Simulation summary

With vdW-DF3-opt1, we obtain for As1 Bi1 Se3 [R3m, #160] an average electron effective mass of 0.19 m_e.
Calculations on O7 S5 Sc8 [C2, #5] with BEEF-vdW yield an average electron effective mass of 1.01 m_e.
Calculations on Al3 Ga4 N7 [R3m, #160] with HISS yield an average electron effective mass of 0.30 m_e.
With LDA, we obtain for B1 Ca2 Cl1 N2 [R-3m, #166] an average electron effective mass of 0.44 m_e.